{"compound": "ReP3 (rhenium phosphide)", "space_group": "Pnma, No. 62", "method": "r2SCAN + spin-orbit coupling", "remark": "The undoped crystal's own electrons and holes change the coefficient by 10 μV/K or more up to 10¹⁸ per cm³ at 300 K, up to 10²⁰ at 600 K and up to 10²⁰ at 900 K, and the second set's often at heavier doping and lower temperature too. Those values, of which some even have their sign reversed, hang on the gap, and on giving electrons and holes the same relaxation time. r2SCAN usually makes a gap too narrow. HSE06 gives these bands a gap of 0.39 eV", "undoped conductivity over relaxation time (300 K) [×10¹⁸ per Ω m s]": 0.15, "undoped conductivity over relaxation time (600 K) [×10¹⁸ per Ω m s]": 1.3, "undoped conductivity over relaxation time (900 K) [×10¹⁸ per Ω m s]": 3.8}